rhombohedral ZnPrPO (R-3m) was studied in MACE-MPA-0 (machine-learned potential), where its formation energy from the elements equals -1.87 eV per atom.

Within GGA-PBE, tetragonal ScCuO2 (P4/mmm) (remark: doubtful: it includes the strain energy of another functional's geometry) is found to have a formation energy from the elements of -1.79 eV per atom.

monoclinic Ti2ZrHfSi4 (Pm) was studied in GGA-PBEsol, where its formation energy from the elements equals -0.87 eV per atom.

Within GGA-PBEsol, tetragonal Al3Cu3Ni2 (P4mm) is found to have a formation energy from the elements of -0.23 eV per atom.